Calculated properties

Within RPBE//rev-vdW-DF2, an adlayer of atomic Rh on Rh(100) (1.16 nm² surface supercell) (remark: not checked against measurements) is found to have an adlayer formation energy per adsorbate at 0.9/nm², with bulk Rh as the reference state of 0.67 eV, an adlayer formation energy per adsorbate at 13.8/nm², with bulk Rh as the reference state of 0.00 eV and an adlayer formation energy per adsorbate at 17.2/nm², with bulk Rh as the reference state of 0.11 eV.

an adsorbed layer of CH3O on Al-terminated Ni2Al3(10-11) (1.21 nm² surface supercell) was studied in rev-vdW-DF2 (remark: not checked against measurements; the surface itself rearranges; at best metastable in rev-vdW-DF2; may be far too high, as forms that rebuild the surface were set aside), where its Ē_f per adsorbate (θ = 13.2 nm⁻², zero of energy: CH4(g), H2O(g), H2(g)) equals 0.50 eV.

an adlayer of CH3C on the Al-terminated (110) surface of D0₂₃-type ZrAl3 (1.47 nm² surface supercell) was studied in r2SCAN+rVV10//rev-vdW-DF2 (remark: not checked against measurements; may be too high, as it was run without spin), where its mean reaction energy per adsorbate for forming the adlayer from CH4(g) and H2(g), at 0.7 nm⁻² equals 2.14 eV, its mean reaction energy per adsorbate for forming the adlayer from CH4(g) and H2(g), at 2.7 nm⁻² equals 2.32 eV, its mean reaction energy per adsorbate for forming the adlayer from CH4(g) and H2(g), at 4.1 nm⁻² equals 2.35 eV, its mean reaction energy per adsorbate for forming the adlayer from CH4(g) and H2(g), at 5.4 nm⁻² equals 2.40 eV and its mean reaction energy per adsorbate for forming the adlayer from CH4(g) and H2(g), at 6.8 nm⁻² equals 2.45 eV.

C2H5/η2-CuAl(001) (Al/Cu-terminated, b < c < a setting) (1.23 nm² surface supercell) was studied in optB88-vdW//rev-vdW-DF2 (remark: not checked against measurements; the surface itself rearranges; at best metastable in rev-vdW-DF2; a forced packing, past saturation; may be far too high, as forms that rebuild the surface were set aside), where its mean reaction energy per adsorbate for forming the adlayer from CH4(g) and H2(g), at 9.7 nm⁻² equals 1.74 eV.

an overlayer of P adatoms on the Al/Cu-terminated θ-phase CuAl2(101) surface (1.41 nm² surface supercell) was studied in rev-vdW-DF2 (remark: not checked against measurements; the surface itself rearranges), where its mean reaction energy per adsorbate for forming the adlayer from PH3(g) and H2(g), at 6.4 nm⁻² equals -0.82 eV and its mean reaction energy per adsorbate for forming the adlayer from PH3(g) and H2(g), at 8.5 nm⁻² equals -0.71 eV.